First-principles data

We ran HSE06 on CaHfN2 (space group R-3m) and found that its calculated least direct gap is 2.31 eV.
We ran HSE06 on stannite-type Cu2HgSnSe4 and found that its calculated least direct gap is 0.35 eV, its calculated band gap with spin-orbit coupling is 0.28 eV, its density is 6.35 g/cm³ and its energy above competing phases is -17 meV/atom. When it is measured, the band gap is 0.17 eV (stannite, 300 K, direct) and the density is 6.45 g/cm³ (tetragonal).
When BaSrPrNbO6 (space group P2_1) is calculated with HSE06 (remark: 4f levels left out), the calculated least direct gap is 4.74 eV.
We ran HSE06 on K2ZnGeO4 (space group Pca2_1) and found that its calculated least direct gap is 4.81 eV, its calculated band gap with spin-orbit coupling is 4.78 eV, its density is 3.77 g/cm³ and its energy above competing phases is -25 meV/atom.